Formula; Space group; Method; Directionally averaged hole effective mass (harmonic mean) [m₀]
Cd2Mg2SeTe3; P3m1; PBEsol; 0.279